Task: estimate the rVV10 result for a free-standing 2D crystal of InSrBF6 (P1) (1-layer-thick film).
Answer: average electron effective mass 0.67 m_0

Q: What does r2SCAN give for Ru5CrSi4(101) surface (P4/mmm) (8.5 Å thin film) (remark: not the ground state; doubtful)?
A: The total magnetic moment per atom is 0.24 μB/atom.

Task: estimate the r2SCAN result for a vanadium dopant on a Cr site (site 2 of 2) in AlCr2C (R3m) (1 of 14 replaced).
Answer: lattice parameter a 2.826 Å, c lattice constant 19.05 Å, ⟨d⟩ from the doped site to its 3 NNs 1.984 Å and ΔV/V (per-atom volumes) 0.598 %

Q: What does rev-vdW-DF2 give for the (100) surface of Hf2Te (C2/m) (22.6 Å film)?
A: The WF is 4.14 eV.

Task: estimate the N12-SX result for NiPt2Ti3Ge3(11-20) surface (P3m1) (4.1 Å thin film).
Answer: ionization energy 4.20 eV

Q: What does MS-PBEl give for AuTa2 (Fmmm)?
A: The density of electronic states g(E) within roughly 0.2 eV on either side of the Fermi level is 0.608 states/eV per atom and the Fermi velocity averaged over the Fermi surface is 5.137 10⁵ m/s.

Q: What does r2SCAN give for Ta substituting for Mg (site 1 of 2) in Mg2SiO4 (P-3m1) (1 in 8)?
A: The total magnetic moment per cell is 3 μB.

Task: estimate the HISS result for the neutral Pt_{Se} defect (site 3 of 4) in a sheet of PtHf2Se4Te2 (calculated in a cell of 27 atoms) (remark: doubtful).
Answer: electron affinity 4.79 eV

Task: estimate the r2SCAN result for the neutral V_{Ge} defect (next to 2 Ge and 2 Sn) in SnGe3 (I-42d) (calculated in a cell of 32 atoms).
Answer: average outward relaxation of the first-neighbor shell around the defect -0.252 Å and maximum displacement of a host atom from its unrelaxed position 0.437 Å

Q: What does HSE06 give for Mo2W3V3(010) surface (Immm) (4.4 Å thin film) (remark: doubtful: the k-mesh, or the interpolation on it, may be too coarse)?
A: The density of electronic states g(E) within roughly 0.2 eV on either side of the Fermi level is 0.841 states/eV per atom.

Task: estimate the r2SCAN result for the Mo_{Ru} defect in B2 RuTi (1 of 16 replaced).
Answer: lattice parameter a 3.071 Å, ⟨d⟩ from the doped site to its 8 NNs 2.655 Å and ΔV/V (per-atom volumes) 0.420 %

Q: What does PBEsol give for Cd2NaKSb2(11-20) surface (P-3m1) (4.8 Å thin film)?
A: The ionization energy is 3.80 eV.